Al6SbP2As3 [P31m, no. 157] was studied in DFT (PBEsol), where its hardness (Vickers, empirical estimate) equals 5.700 GPa, its aggregate compressional wave velocity V_P equals 5.996 km s⁻¹, its transverse acoustic velocity v_T in polycrystalline form equals 3.314 km s⁻¹ and its Debye temperature from elastic wave velocities equals 386.8 K.